Calculated properties

crystal	symmetry	system	functional	remark	calculated band gap Eg [eV]	experimental value
Sb₂N₂S₃F₁₂	C2	-	HSE06	-	3.88	-
CeMnFeB₆	Pmmm	-	HSE06	-	0.00	-
boron nitride	R3m	-	DD-r2SCANH	-	8.14	BN (phase not stated): band gap = 5.8 eV (298 K)
Cr₂RuSb₆	Pnnm	-	r2SCAN+rVV10	-	0.00	-
NiCr₂ZrO₆	R3	-	r2SCAN+U	-	2.99	-
Ra₄BaThMo₂O₁₂	P-1	-	HSE06	-	1.51	-
molybdenum(V) sulfide	C2/m	-	r2SCAN+rVV10	-	1.05	-
Rb₄NaGeO₃(NH)(NH₂)	P-1	-	B3LYP	-	3.17	-
Mg2HfZrO6	R3	-	HSE06	-	6.44	-
Au4ZrO4	I-4m2	-	r²SCAN	-	0.70	-
GeBN₂Cl	P2₁	-	r2SCAN+rVV10	-	4.72	-
NiTeSe₅	P-1	-	r2SCAN+rVV10	-	0.00	-
MgGa₂GeO₆	R-3m	-	r²SCAN	-	3.50	-
Sb(SO4)F3	P212121	-	r2SCAN+rVV10	-	3.85	-
Co2Ti3N3	I4/mmm	-	r²SCAN	-	0.00	-
Mg3Mn2N4	C2/m	-	HSE06	-	2.46	-
MoB2O6	C2	-	HSE06	-	5.47	-
BaV₃Rh₅	C2/m	-	r²SCAN	-	0.00	-
La2Ti2O7	Cmc21	-	HSE06	-	4.44	La2Ti2O7 (P21): optical gap = 4.0 eV
Nb₄Ge₃	P-31m	-	r²SCAN	-	0.00	-
TlIn₃S₅	C2/m	-	HSE06	-	2.56	-
CaNi4Si	Pnma	no spin	r²SCAN	-	0.00	-
LaPrAl₂O₆	I-42m	-	r²SCAN	4f levels left out	3.86	-
W₃Ni₃BP₂	P-62m	-	r²SCAN	-	0.00	-